| formula | case | theory | remark | result |
|---|---|---|---|---|
| Ge(111) with a single bromine atom chemisorbed on each first-layer germanium atom | etch step (*Ge)2GeBr2 → the surface without it + GeBr2(g) (GeBr2 leaving; once the site has reacted with 1 HBr), simulation cell of 1.25 nm² | r2SCAN+rVV10 | includes the strain of a crowded layer | outward dipole moment of the cell at the TS relative to the unreacted surface -0.09 e Å |
| bare α-quartz SiO2(0001) reconstructed into surface Si–O–Si bridges | etch step (*O)SiF3 + HF(g) → *OH + SiF4(g) (HF breaking the last Si-O back bond; once the site has reacted with 3 HF), simulation cell of 1.44 nm² | r2SCAN+rVV10 | - | outward dipole moment of the cell at the TS relative to the unreacted surface -0.34 e Å; change in outward dipole moment per cell after the reaction step and removal of any gaseous product, relative to the surface before the step 0.17 e Å |